First-principles data

- orthorhombic Hf0.5Zr0.5O2 capacitor with W(001) electrodes and 6.0 excess oxygen atoms per nm², Hf atom (bonded to 6 O at 2.02 to 2.71 Å and 1 N at 2.14 Å; bonded to the added N; 3.0 Å into the orthorhombic Hf0.5Zr0.5O2 from the electrode's outer plane that the polarization points away from) at N on O's site (1.3 Å outside the electrode's outer plane that the polarization points away from) in a stack: LAK ΔSCF on r²SCAN geometries (remark: atoms' shifts narrowly missed their lab check; one small model of the interface; the stack has a lower, rebuilt form; the frozen core made Hf's shifts 21% too large in test molecules) change in the same atom's Hf 4f binding energy on introducing the defect -0.36 eV
- a-HfO2/a-InGaZnO4 stack, Hf atom (bonded to 6 O at 1.98 to 2.29 Å; 2.3 Å from the defect's centre; 0.5 Å into the amorphous HfO2 from the interface) at an O vacancy (charge +2; 0.9 Å into the amorphous InGaZnO4 from the interface) in a stack: PBEsol ΔSCF on HSE06 geometries (remark: atoms' shifts narrowly missed their lab check; one small model of the interface; includes a wider rearrangement of the stack; the frozen core made Hf's shifts 21% too large in test molecules) change in the same atom's Hf 4f binding energy on introducing the defect 0.44 eV, Hf 4f core-level shift in the initial-state approximation, with respect to the same atom in the absence of the defect 0.48 eV, final-state relaxation contribution to the Hf 4f BE shift vs. the same atom with no defect -0.04 eV
- monoclinic HfO2(001) on amorphous SiO2, Hf atom (bonded to 6 O at 1.99 to 2.24 Å; 2.1 Å from the defect's centre; 1.1 Å into the monoclinic HfO2 from the interface) at an O vacancy (charge +2; 0.6 Å into the amorphous SiO2 from the interface) in a stack: r²SCAN ΔSCF on HSE06 geometries (remark: atoms' shifts narrowly missed their lab check; one small model of the interface; the frozen core made Hf's shifts 21% too large in test molecules) EB(Hf 4f) − mean EB(Hf 4f, interior of defect-free monoclinic HfO2) 1.29 eV
- amorphous HfO2 on amorphous Al2O3, Hf atom (bonded to 1 H at 1.90 Å and 7 O at 2.00 to 2.73 Å; bonded to the added H; 1.1 Å into the amorphous HfO2 from the interface) at interstitial H (charge -1; 0.2 Å into the amorphous HfO2 from the interface) in a stack: r²SCAN ΔSCF on HSE06 geometries (remark: atoms' shifts narrowly missed their lab check; one small model of the interface; includes a wider rearrangement of the stack; the frozen core made Hf's shifts 21% too large in test molecules) hafnium 4f binding energy minus its average over the interior of the amorphous HfO2 lacking the defect -0.18 eV